When MoP₂ (space group Cmc2₁) (-1.5% strain along [100], no Poisson relaxation) is calculated with LAK, the DOS within ~0.2 eV of EF is 0.145 states/eV per atom. When Cs3K2AuSb2 (space group R-3m) (+1.2% biaxial strain in the (0001) plane) is calculated with DFT-PBEsol (remark: without LO-TO splitting), the maximum zone-center phonon frequency (no LO-TO splitting) is 165 cm-1. We ran hybrid DFT (HSE06) on NaCaLuH₆ (space group P6̄) (at 2.5 gigapascals) and found that its relative volume variation is -4.441 %. When GaAl₃NAs₃ (space group P3m1) is calculated with hybrid DFT (HSE06), the calculated Eg is 0.15 eV. We ran DFT (r2SCAN) on Rb₄HCl₂Br (space group P2/m) (under uniaxial strain of +1% in the [100] direction) and found that its min. optical phonon freq. at Γ (imag. as negative) is 36.26 cm-1. When Zr3S5Te (space group P3m1) (+3% uniaxial strain along [11-20], other dimensions held) is calculated with HSE06+D3(BJ), the calculated Eg is 0.00 eV. We ran DFT-PBEsol on Sr₂Cu₃Sn (space group R3̄m) and found that its mean atomic volume is 20.8 Å³ per atom. We ran DFT (r2SCAN) on CsAuCl₆ (space group R3̄) and found that its formation energy per atom is -0.79 eV/atom.